Crystal & Case & Method & Remark & Relative change in lattice parameter per unit dopant concentration [Å³] & Calculated change in Eg due only to the lattice strain from the dopants [eV] \\
\hline
Y-doped In2O3 (Ia-3, 9.5×10²⁰ cm⁻³, 3.12% of In sites substituted) & periodic array of neutral dopants, site beside 6 O, at the undoped r2SCAN lattice, site symmetry 2 & DFT-r2SCAN & not checked against measurements; another form is close in energy, and other methods may prefer it & 1.57 & -0.026 \\
thallium-doped In2O3 (Ia-3) with [Tl_In] = 1.9×10²¹ cm⁻³ (6.25% of that sublattice) & periodic array of neutral dopants, site beside 6 O, at the undoped r2SCAN lattice, site symmetry 2 & DFT-r2SCAN & not checked against measurements; another form is close in energy, and other methods may prefer it & 1.44 & -0.047 \\
Si3Ge (P-4m2) with B on 4.17% of the Si sites (1.5×10²¹ cm⁻³) & ordered alloy, periodic array of neutral dopants, site beside 4 Si, at the undoped r2SCAN lattice, site symmetry -42m & DFT-r2SCAN & not checked against measurements; another form is close in energy, and other methods may prefer it & -6.03 & -0.065 \\
P6₃mc phase of ZnO with 2.08% of its oxygen atoms replaced by hydrogen (8.8×10²⁰ cm⁻³) & ordered neutral dopants, r2SCAN lattice parameters of the pristine host, site symmetry 3m & DFT-r2SCAN & not checked against measurements; another form is close in energy, and other methods may prefer it & 0.69 & -0.004 \\
1.5×10²¹ cm⁻³ C-doped Si3Ge (P-4m2 host, Si-site dopant fraction 4.17%) & ordered alloy, periodic array of neutral dopants, site beside 4 Si, at the undoped r2SCAN lattice, site symmetry -42m & DFT-r2SCAN & not checked against measurements; another form is close in energy, and other methods may prefer it & -8.14 & -0.086 \\
In2O3 (Ia-3) with Hf on 3.12% of the In sites (9.5×10²⁰ cm⁻³) & periodic array of neutral dopants, site beside 6 O, at the undoped r2SCAN lattice, site symmetry 2 & DFT-r2SCAN & not checked against measurements; another form is close in energy, and other methods may prefer it & 1.06 & -0.017 \\